| crystal | space group | method | remark | result |
|---|---|---|---|---|
| Rh2AgSn2 | P4/mbm | MACE-MPA-0 (machine-learned potential) | - | elastic constant C44 40.73 GPa; Poisson's ratio (Hill average) 0.360; longitudinal speed of sound in a polycrystal 4.161 km/s; transverse speed of sound in a polycrystal 1.947 km/s; elastic Debye temperature 248.4 K |
| Ti-Ir-Rh compound Ti₃IrRh₂ | P4/mmm | MACE-MPA-0 (machine-learned potential) | - | elastic constant C44 51.58 GPa; Poisson's ratio (Hill average) 0.371; longitudinal speed of sound in a polycrystal 5.166 km/s; transverse speed of sound in a polycrystal 2.337 km/s; elastic Debye temperature 318.7 K |
| Ti-Ag compound TiAg₄ | I4/m | SevenNet-l3i5 (machine-learned potential) | - | elastic constant C44 44.08 GPa; Poisson's ratio (Hill average) 0.367; longitudinal speed of sound in a polycrystal 4.053 km/s; transverse speed of sound in a polycrystal 1.857 km/s; elastic Debye temperature 239.4 K |
| Ti-Pt-Al compound Ti₂PtAl₃ | P6₃/mmc | PET-OMat-S (machine-learned potential) | - | elastic constant C44 87.36 GPa; highest zone-centre vibration of the computed cell 520.4 cm⁻¹; Poisson's ratio (Hill average) 0.241; longitudinal speed of sound in a polycrystal 6.187 km/s; transverse speed of sound in a polycrystal 3.616 km/s; elastic Debye temperature 475.4 K |
| LaRhCoAs₂ (lanthanum rhodium cobalt arsenide) | P4/nmm | SevenNet-0 (machine-learned potential) | - | elastic constant C44 35.27 GPa; Poisson's ratio (Hill average) 0.382 |
| BaV₂F₆ (barium vanadium fluoride) | P3̄1m | SevenNet-l3i5 (machine-learned potential) | not the ground state | elastic constant C44 26.75 GPa; Poisson's ratio (Hill average) 0.356; longitudinal speed of sound in a polycrystal 4.820 km/s; transverse speed of sound in a polycrystal 2.279 km/s; elastic Debye temperature 295.3 K |
| MgIn₂Po₄ | I4̄2m | PBEsol | - | elastic constant C44 15.22 GPa; Poisson's ratio (Hill average) 0.316; longitudinal speed of sound in a polycrystal 2.467 km/s; transverse speed of sound in a polycrystal 1.280 km/s; elastic Debye temperature 128.0 K |
| Ba2AuP | Fm-3m | PBEsol | - | elastic constant C44 22.00 GPa; Poisson's ratio (Hill average) 0.260; longitudinal speed of sound in a polycrystal 3.267 km/s; transverse speed of sound in a polycrystal 1.859 km/s; elastic Debye temperature 200.4 K |
| Cs₂PdH₄ (cesium palladium hydride) | P4₂/mnm | r²SCAN | - | elastic constant C44 3.98 GPa; Poisson's ratio (Hill average) 0.327; longitudinal speed of sound in a polycrystal 2.303 km/s; transverse speed of sound in a polycrystal 1.168 km/s; elastic Debye temperature 134.2 K |
| Ta-W-Cr compound Ta₄WCr | P4/mmm | SevenNet-l3i5 (machine-learned potential) | - | elastic constant C44 32.66 GPa; Poisson's ratio (Hill average) 0.419; longitudinal speed of sound in a polycrystal 4.073 km/s; transverse speed of sound in a polycrystal 1.522 km/s; elastic Debye temperature 201.1 K |
| Ta-Mo compound Ta₅Mo₃ | P4/mmm | MACE-MPA-0 (machine-learned potential) | - | elastic constant C44 50.36 GPa; Poisson's ratio (Hill average) 0.369; longitudinal speed of sound in a polycrystal 4.906 km/s; transverse speed of sound in a polycrystal 2.232 km/s; elastic Debye temperature 290.4 K |
| Au-Ag-Sn-Bi compound Au₂Ag₂SnBi | I4mm | SevenNet-0 (machine-learned potential) | - | elastic constant C44 4.30 GPa; Poisson's ratio (Hill average) 0.445; longitudinal speed of sound in a polycrystal 2.623 km/s; transverse speed of sound in a polycrystal 0.825 km/s; elastic Debye temperature 99.51 K |
| MnIr2Co | I-4m2 | MACE-MPA-0 (machine-learned potential) | - | elastic constant C44 172.7 GPa; Poisson's ratio (Hill average) 0.259; longitudinal speed of sound in a polycrystal 5.321 km/s; transverse speed of sound in a polycrystal 3.035 km/s; elastic Debye temperature 425.9 K |
| Ga3AlP2Sb2 | P3m1 | PET-OMAD-S (machine-learned potential) | - | elastic constant C44 25.73 GPa; Poisson's ratio (Hill average) 0.287; Vickers hardness (empirical estimate) 4.520 GPa; longitudinal speed of sound in a polycrystal 4.651 km/s; transverse speed of sound in a polycrystal 2.540 km/s; elastic Debye temperature 291.4 K |
| Mg6CuZn | I4/mmm | PET-MAD-S 1.6 (machine-learned potential) | - | elastic constant C44 42.32 GPa; Poisson's ratio (Hill average) 0.283; longitudinal speed of sound in a polycrystal 5.021 km/s; transverse speed of sound in a polycrystal 2.764 km/s; elastic Debye temperature 341.5 K |
| ScZnIn | P63mc | MACE-MPA-0 (machine-learned potential) | - | elastic constant C44 54.68 GPa; Poisson's ratio (Hill average) 0.231; longitudinal speed of sound in a polycrystal 4.698 km/s; transverse speed of sound in a polycrystal 2.779 km/s; elastic Debye temperature 335.4 K |
| Li₂BeGeSe₄ | I4̄ | r²SCAN | - | elastic constant C44 33.01 GPa; highest zone-centre vibration of the computed cell 480.7 cm⁻¹; Poisson's ratio (Hill average) 0.287; longitudinal speed of sound in a polycrystal 4.232 km/s; transverse speed of sound in a polycrystal 2.313 km/s; elastic Debye temperature 275.3 K |
| Al₅GaAsP₅ | R3 | PET-MAD-S 1.6+D3(BJ) (machine-learned potential) | - | elastic constant C44 38.52 GPa; highest zone-centre vibration of the computed cell 443.4 cm⁻¹; energy of mixing from Ga6AsP5 and Al6AsP5 in the R3 structure 1.933 meV/atom; Poisson's ratio (Hill average) 0.257; Vickers hardness (empirical estimate) 7.128 GPa; longitudinal speed of sound in a polycrystal 7.034 km/s |
| Hf-Mn-In compound Hf₂MnIn | P4/mmm | PET-OMat-S (machine-learned potential) | - | elastic constant C44 41.58 GPa; Poisson's ratio (Hill average) 0.342; longitudinal speed of sound in a polycrystal 3.738 km/s; transverse speed of sound in a polycrystal 1.833 km/s; elastic Debye temperature 230.1 K |
| Hf₂AsP | R3̄m | MACE-MPA-0 (machine-learned potential) | - | elastic constant C44 94.99 GPa; Poisson's ratio (Hill average) 0.270; longitudinal speed of sound in a polycrystal 4.557 km/s; transverse speed of sound in a polycrystal 2.556 km/s; elastic Debye temperature 319.3 K |
| Pd₃Tl₂Se₂ (palladium thallium selenide) | R3̄m | PET-OMAD-S (machine-learned potential) | - | elastic constant C44 22.18 GPa; Poisson's ratio (Hill average) 0.355; longitudinal speed of sound in a polycrystal 2.920 km/s; transverse speed of sound in a polycrystal 1.385 km/s; elastic Debye temperature 170.3 K |
| GaAl₂B₂As₅ | R3m | PET-OMat-S+D3(BJ) (machine-learned potential) | - | elastic constant C44 41.43 GPa; Poisson's ratio (Hill average) 0.266; Vickers hardness (empirical estimate) 7.293 GPa; longitudinal speed of sound in a polycrystal 5.785 km/s; transverse speed of sound in a polycrystal 3.265 km/s; elastic Debye temperature 404.8 K |
| CaLaCo₄As₄ (calcium lanthanum cobalt arsenide) | P4/mmm | r²SCAN | doubtful | elastic constant C44 64.90 GPa; Poisson's ratio (Hill average) 0.268; longitudinal speed of sound in a polycrystal 4.849 km/s; transverse speed of sound in a polycrystal 2.729 km/s; elastic Debye temperature 353.2 K |
| Sr4HgPb2 | R-3m | PBEsol | - | elastic constant C44 18.81 GPa; Poisson's ratio (Hill average) 0.225; longitudinal speed of sound in a polycrystal 2.912 km/s; transverse speed of sound in a polycrystal 1.736 km/s; elastic Debye temperature 172.6 K |
| SrNiGeN | P4/nmm | PET-OMat-S (machine-learned potential) | - | elastic constant C44 41.53 GPa; Poisson's ratio (Hill average) 0.302; longitudinal speed of sound in a polycrystal 5.087 km/s; transverse speed of sound in a polycrystal 2.709 km/s; elastic Debye temperature 352.5 K |
| Mn-Co compound Mn₃Co₇ | P4/mmm | PET-OMat-S (machine-learned potential) | not the ground state | elastic constant C44 159.0 GPa; Poisson's ratio (Hill average) 0.177; longitudinal speed of sound in a polycrystal 5.559 km/s; transverse speed of sound in a polycrystal 3.482 km/s; elastic Debye temperature 517.0 K |
| Ti-Cu-Al compound Ti₂CuAl₃ | P6₃/mmc | EAM (force field) | doubtful: it relaxed to a cell whose proportions differ from the given one's by over 8% | elastic constant C44 19.16 GPa; Poisson's ratio (Hill average) 0.362; longitudinal speed of sound in a polycrystal 4.913 km/s; transverse speed of sound in a polycrystal 2.282 km/s; elastic Debye temperature 303.0 K |
| PtPd₂Te₆ (platinum palladium telluride) | R3̄ | PET-MAD-S 1.6 (machine-learned potential) | - | elastic constant C44 22.18 GPa; Poisson's ratio (Hill average) 0.265; longitudinal speed of sound in a polycrystal 2.894 km/s; transverse speed of sound in a polycrystal 1.636 km/s; elastic Debye temperature 183.6 K |
| Co2PtNi2Al5 | P4/mmm | MACE-MPA-0 (machine-learned potential) | - | elastic constant C44 108.9 GPa; Poisson's ratio (Hill average) 0.328; longitudinal speed of sound in a polycrystal 6.053 km/s; transverse speed of sound in a polycrystal 3.062 km/s; elastic Debye temperature 442.1 K |
| Ca₂SCl₂ | R3̄m | MACE-MPA-0+D3(BJ) (machine-learned potential) | - | elastic constant C44 6.63 GPa; Poisson's ratio (Hill average) 0.286 |
| Rh-Cu-Al compound Rh₅CuAl₄ | P4/mmm | SevenNet-l3i5 (machine-learned potential) | - | elastic constant C44 85.47 GPa; Poisson's ratio (Hill average) 0.365; longitudinal speed of sound in a polycrystal 5.759 km/s; transverse speed of sound in a polycrystal 2.658 km/s; elastic Debye temperature 373.8 K |
| Ti-Ru-Rh-Al compound TiRu₃RhAl₃ | P4mm | PBEsol | - | elastic constant C44 109.0 GPa; Poisson's ratio (Hill average) 0.280; longitudinal speed of sound in a polycrystal 6.706 km/s; transverse speed of sound in a polycrystal 3.705 km/s; elastic Debye temperature 516.7 K |